We ran DFT-r2SCAN on Ru at the Σ5 (001) twist grain boundary in bcc Mo (substituting on the most open Mo site, one solute atom per 0.99 nm²) (remark: this method missed its lab check) and found that its energy of the segregated solute minus that of the solute on a substitutional site in bulk Mo is -0.64 eV.